ZnLa3Si2 [Pnma, orthorhombic] by DFT-r2SCAN -> nearest-neighbour bond length d(Zn–Si) 2.53 angstrom, nearest-neighbour bond length d(La–Zn) 3.08 angstrom, nearest-neighbour bond length d(La–Si) 3.14 angstrom
Sr3Pd2O6 [C2/c] by DFT-r2SCAN -> nearest-neighbour bond length d(Pd–O) 2.01 angstrom, nearest-neighbour bond length d(Sr–O) 2.45 angstrom
NpAlO3 [R-3c, rhombohedral] by r2SCAN+U -> nearest-neighbour bond length d(Al–O) 1.89 angstrom, nearest-neighbour bond length d(Np–O) 2.51 angstrom
C7H4N4O3Zn [P21/c, monoclinic] by r2SCAN+rVV10 -> nearest-neighbour bond length d(C–H) 1.08 angstrom, nearest-neighbour bond length d(C–O) 1.23 angstrom, nearest-neighbour bond length d(C–N) 1.30 angstrom, nearest-neighbour bond length d(Zn–N) 1.95 angstrom
ScMnCl5 [C2/c, monoclinic] by r2SCAN+U+rVV10 -> nearest-neighbour bond length d(Mn–Cl) 2.37 angstrom, nearest-neighbour bond length d(Sc–Cl) 2.48 angstrom
Cu4PtPd [Cmcm, orthorhombic] by DFT-r2SCAN -> nearest-neighbour bond length d(Pt–Cu) 2.55 angstrom, nearest-neighbour bond length d(Pd–Cu) 2.56 angstrom, NN Cu–Cu separation 2.57 angstrom
Ba2Sc2Si2O [I4/mmm] by r2SCAN+rVV10 -> nearest-neighbour bond length d(Sc–O) 2.21 angstrom, nearest-neighbour bond length d(Sc–Si) 2.89 angstrom, nearest-neighbour bond length d(Ba–O) 2.94 angstrom
Fe2Tm3Ge3 [Cmcm, orthorhombic] by DFT-r2SCAN -> nearest-neighbour bond length d(Fe–Ge) 2.40 angstrom, nearest-neighbour bond length d(Tm–Ge) 2.87 angstrom
K2Cu5(OH)4Cl8·2H2O [Pc, monoclinic] by r2SCAN+U -> nearest-neighbour bond length d(O–H) 0.97 angstrom, nearest-neighbour bond length d(Cu–O) 1.96 angstrom, nearest-neighbour bond length d(Cu–Cl) 2.21 angstrom, nearest-neighbour bond length d(K–O) 2.73 angstrom
Os2Hf Laves phase by DFT-r2SCAN -> NN Os–Os separation 2.49 angstrom, nearest-neighbour bond length d(Hf–Os) 3.02 angstrom
LaAu6Al3 [P1] by DFT-r2SCAN -> nearest-neighbour bond length d(Au–Al) 2.51 angstrom, nearest-neighbour bond length d(La–Au) 3.06 angstrom
Cu4MgY [F-43m, cubic] by DFT-r2SCAN -> NN Cu–Cu separation 2.51 angstrom, nearest-neighbour bond length d(Mg–Cu) 2.97 angstrom, nearest-neighbour bond length d(Y–Cu) 2.97 angstrom